Computed values

We ran r²SCAN on S substituting for Al at the coincidence θ-CuAl2–TaN interface (Al-terminated CuAl2(001), Ta-terminated WC-type TaN(0001)) (A = 1.08 nm² per solute, coincidence lattice of 3:15 surface meshes, azimuthal rotation 15°, TaN strained by 0.1% and -3.7%) (remark: not checked against measurements; an idealized interface, with no sites tried inside the TaN; the host has moments that may be an artifact; the conductor would break within itself first; the fracture surfaces are metastable) and found that its FS segregation energy on the TaN side of the fracture with respect to substitutional solute in bulk CuAl2 (negative favors segregation) is -4.22 eV.